Task: estimate the HSE result for o-phosphorus pentoxide.
Answer: computed minimum vertical gap between the valence and conduction bands 7.63 eV

Q: What does r²SCAN+rVV10 give for KRbSiS<sub>3</sub> in C2/m?
A: The density ρ is 2.49 g/cc, the decomposition energy ΔE<sub>d</sub> (compound minus competing phases) is -3 meV per atom and the cohesive energy is 3.94 eV atom⁻¹.

Task: estimate the r²SCAN+rVV10 result for LiAs<sub>4</sub>O<sub>6</sub>Br in C2/m (remark: without LO-TO splitting).
Answer: ω<sub>max</sub>(Γ) 801 cm^-1

Q: What does r²SCAN+rVV10 give for Ni2SbTe2 in P-3m1?
A: The maximum directional plasma frequency ω<sub>p</sub>,max is 5.19 eV and the largest minus smallest principal plasma frequency is 2.92 eV.

Task: estimate the r²SCAN result for La<sub>3</sub>NS<sub>3</sub> in Pnma.
Answer: r2SCAN-calculated ε<sub>inf</sub> 6.39

Q: What does r²SCAN give for Ru2Ir7C in P3m1?
A: The volume is 13 Å³ per atom.

Q: What does r²SCAN give for the Sc-Tl compound Sc<sub>5</sub>Tl<sub>3</sub> in P6<sub>3</sub>/mcm?
A: The decomposition energy ΔE<sub>d</sub> (compound minus competing phases) is 9 meV per atom.

Task: estimate the Boltzmann equation in PET-MAD, on a structure that the potential relaxed and DFT didn't result for HfLiNSe in R-3m (temperature: 300).
Answer: wave-like tunneling fraction of κ<sub>L</sub> at 300 K from the Boltzmann transport equation with a machine learning potential 2 %, Γ<sub>4ph</sub>/Γ<sub>total</sub> of heat-carrying modes (300 K, BTE, ML potential) 7 % and phonon mean free path at 50% cumulative lattice thermal conductivity at 300 K (BTE, machine-learning potential) 27.2 nm

Task: estimate the an independent-particle absorption spectrum (r²SCAN, shifted to HSE06's gap) result for sodium gallium sulfide (Na<sub>3</sub>Ga<sub>3</sub>S<sub>4</sub>) in C2/m (gap: HSE06, wavelength: 1550, thickness: 500).
Answer: computed blueshift of the optical absorption onset from the electronic band gap 0.10 eV, index of refraction at 1550 nm 2.42 and birefringence at a wavelength of 1550 nm 0.304

When Zn(OH)F (Pna21) is measured, the optical gap is 3.25 eV (298 K, indirect transition assumed in Tauc analysis, UV-Vis Tauc plot).
Task: estimate the HSE result for zinc hydroxyfluoride in Pnma.
Answer: computed band gap 4.8 eV

Q: What does r²SCAN+rVV10, from the optical spectrum give for the Li-Ir-Pt compound Li<sub>2</sub>IrPt in P-6m2 (wavelength: 633, thickness: 10)?
A: The free-carrier plasma energy is 6.92 eV.

Task: estimate the PET-OMat result for thorium monocarbide in Fm-3m.
Answer: thermal pressure coefficient at 300 K from a machine-learning potential 3.80 MPa/K